Calculated properties

| Formula | Space group | Case | Theory | Remark | Result |
|---|---|---|---|---|---|
| Pca2₁ ZrO2 with 18.8% Er on cation sites, compensated by vacancies on 4.69% of O sites | - | σ = 0, single SQS configuration, Zr26Er6O61 | r2SCAN+rVV10 | the polar phase is strongly distorted; a more distorted form of the stress-free polar phase is lower | density 6.527 g/cm³; effective polar phonon frequency 257 cm-1 |
| cubic Mg3Ni2Ti | Fd-3m, #227 | crystal structure from r2SCAN | PBEsol + Boltzmann transport with a constant mean free path | the same calculation in r2SCAN missed its lab check | ordinary weak-field Hall coefficient at 295 K (negative if electron-like) 2.56 ×10⁻¹⁰ m³/C |
| clean C54 TiSi2(001) surface | - | surface Ti atom (bonded to 8 Si, and to Cl and Mo of the adsorbate; 0.1 Å above the adsorbate-free surface's top heavy atom) beside reacted MoO2Cl2 (split into ClMoO2 (on Si and Ti) and Cl (on Ti)), adsorbate coverage of 0.64 per nm² | r2SCAN on r2SCAN+rVV10 geometries | the thin slab distorts; the surface is metastable, as it has a lower form; other products may be lower | Bader charge of Ti (ground state) 1.33 e; Bader charge of Ti (with the core hole, counting its charge) 0.93 e |
| formation of MoO(SiF3)F3 from MoOF4 and SiF2 via gas-phase insertion | - | - | CCSD(T)//ωB97X-D3(BJ) | the same calculation in ωB97M-V missed its lab check on transition metals' reaction enthalpies | reaction enthalpy at 298 K -181.2 kJ/mol |
| HfZrO4 | Pc | Al on Hf's site next to interstitial H, polar orthorhombic phase, Hf and Zr in alternate (001) planes, charge -2, atom: O with 1 Al at 2.00 Å, 2 Zr at 2.10 to 2.26 Å and 1 Hf at 2.39 Å, 2.0 Å from the defect | r2SCAN | - | Bader charge of O (ground state) -1.42 e; change in the Bader charge of O (from the perfect crystal) -0.08 e |
| bare TiN(100) | - | reaction Hf(NMe2)4 → C8H23HfN4* + H* (by C-H scission, on the surface's metal atoms; Hf(NMe2)4 = tetrakis(dimethylamido)hafnium) at a full inhibitor layer of bis(dimethylamino)dimethylsilane (bound by SiMe2(NMe2)2 → SiC4H12N* + C2H6N*; 1.1 per nm²), less one molecule per cell,, 1.78 nm² cell | r2SCAN+rVV10 | not checked against measurements | transition-state energy (relative to the separated reactants) -0.64 eV; activation barrier (from the adsorbed state) 2.43 eV; shift of the transition-state energy by the inhibitor (inhibited less uninhibited surface, each at its best site) 1.43 eV |
| free pair of neutral sodium and molybdenum atoms | - | lowest potential curve found, separated-atom asymptote set to zero | scalar-relativistic r2SCAN | not checked against measurements | interaction energy (0.2 Å apart) 8701.8 eV; interaction energy (0.25 Å apart) 5387.0 eV; interaction energy (0.3 Å apart) 3507.5 eV; interaction energy (0.35 Å apart) 2400.3 eV; interaction energy (0.4 Å apart) 1715.7 eV; interaction energy (0.45 Å apart) 1262.9 eV |
| amorphous In-Zn oxide (In:Zn = 1:5) | - | Zn atom (bonded to 4 O; 3.66 Å from the defect) at an O vacancy holding one H (charge +1; as H on metal; the missing O was bonded to 4 Zn; nearest metals Zn at 2.0 Å, Zn at 2.1 Å, Zn at 2.2 Å, Zn at 2.6 Å and Zn at 3.6 Å) | r2SCAN | such values missed their lab check; a learned potential made the glass; includes a lasting rearrangement of the glass | quadrupole coupling C_Q of ⁶⁷Zn 23.9 MHz; field-gradient asymmetry η 0.59 |
| free-standing (101) slab of polar orthorhombic (Pca21) HfO2 with 8 cation layers | - | polar axis [001], adsorbates: F⁻ (positive face) and H⁺ (negative face), 1 each per 36 Å² | HSE06 on r2SCAN+rVV10 geometries | this method missed its lab check; sensitive to the arrangement of H; the k-mesh can miss a band edge | ionisation energy (from the bulk band edge, polarization's positive face) 7.80 eV; ionisation energy (from the bulk band edge, polarization's negative face) 6.81 eV |
| aqueous conversion of [BiCl5(H2O)]²⁻ (octahedral, singlet) to [BiCl5]²⁻ (square pyramidal, singlet) | - | reaction balanced with liquid water | ωB97M-V/SMD//B3LYP-D4 with no outer waters | not checked against measurements | standard Gibbs energy change at 25 °C -4.2 kJ/mol |
| gas-phase reaction MoO3 → MoO2 + O | - | - | r2SCAN-D4//PBE0-D3(BJ) | not checked against measurements | bond dissociation enthalpy at 298 K 593.5 kJ/mol |
| ionic dissociation of C2H3N3 in liquid H2O yielding C2H2N3⁻ + H⁺ | - | ligand, in any protonation state: 1,2,4-triazole | r2SCAN-D4/SMD//B3LYP-D4 with no outer waters and a literature proton hydration energy | the same calculation in ωB97M-V/SMD missed its lab check; the method's mean absolute error on like measurements is 3.4 log units | pKa at 25 °C 15.1 |
| reactant complex for gas-phase abstraction from RhCl3 by CH3 to give RhCl2 and CH3Cl | - | calculated as a doublet | ωB97X-D3(BJ) | a ground state's spin is unsure | entropy at 298 K and 1 bar relative to the separated reactants -139.5 J/(mol K) |
| elementary step Ta(NH3)Cl2* → Ta(NH2)Cl2* + H* on the N-terminated (10-11) surface of ε-phase TaN | - | - | harmonic transition-state theory on optB88-vdW//rev-vdW-DF2 | the same calculation in rev-vdW-DF2 missed its lab check on barriers | log10 of the forward rate constant in s⁻¹ (200 °C) 6.1; log10 of the forward rate constant in s⁻¹ (300 °C) 7.2; log10 of the forward rate constant in s⁻¹ (400 °C) 7.9; log10 of the backward rate constant in s⁻¹ (300 °C, per site at unit coverages) -5.4 |
| surface reaction CCHCO_ads → CHC_ads + CO_ads over Ni(111) | - | - | harmonic transition-state theory on rev-vdW-DF2 | this method missed its lab check on barriers | log10 of the forward rate constant in s⁻¹ (200 °C) 9.1; log10 of the forward rate constant in s⁻¹ (300 °C) 10.0; log10 of the forward rate constant in s⁻¹ (400 °C) 10.6; log10 of the backward rate constant in s⁻¹ (300 °C, per site at unit coverages) 0.3 |
| gas-phase dissociative ionization e⁻ + SnMe3(vinyl) → SnMe2(vinyl) + CH3⁺ + 2 e⁻ | - | - | PBE0-D3(BJ)//ωB97X-D3(BJ) | not checked against measurements | thermochemical threshold energy at 0 K 12.85 eV |